## Ag8Ge (I4/mmm), at the lattice parameters of Pd8Ge
PET-MAD-S 1.6 (machine-learned potential) results
bulk modulus B: 197 GPa

## Co5Y2P2 (P4/mmm)
TM results
net spin moment: 0.12 μB/atom

## AsTaO4 (P-4m2)
r²SCAN results
remark: doubtful
reciprocal of the direction-averaged inverse hole effective mass: 0.726 m0

## ZnHg5S2Te4 (P3m1)
LDA results
remark: doubtful: it includes the strain energy of another functional's geometry
enthalpy of formation: -0.22 eV/atom

## Mn3Sn (Fm-3m)
r²SCAN results
remark: not the ground state
enthalpy of formation: 0.07 eV/atom

## Si4Ge3Sn (Pmm2), biaxially strained by +3% in the (010) plane
PBEsol results
frequency of the lowest Γ-point optical mode (negative values denote imaginary frequencies): 70.54 cm-1

## BiPd6Sc (P4/mmm)
HSEsol results
DOS within ~0.2 eV of E_F: 0.256 states/eV per atom

## Ir4Sb4TeS3 (R3)
PBEsol results
bulk modulus B: 153 GPa

## Rb2KCu3P2 (R-3m)
MACE-MPA-0 (machine-learned potential) results
remark: without LO-TO splitting
top zone-centre optical mode: 354 cm-1

## anticotunnite Li2O, biaxially strained by +1.5% in the (100) plane
PBEsol results
conduction-band effective mass: 0.78 m0

## Pd3AuY2 (P4mm), +0.5% uniaxial deformation along [100]
PBEsol results
remark: doubtful
DOS within ~0.2 eV of E_F: 0.436 states/eV per atom

## Cs2SiS3 (C2/m), +1% uniaxial deformation along [100]
HSE06 results
cell volume per atom: 34.6 Å³/atom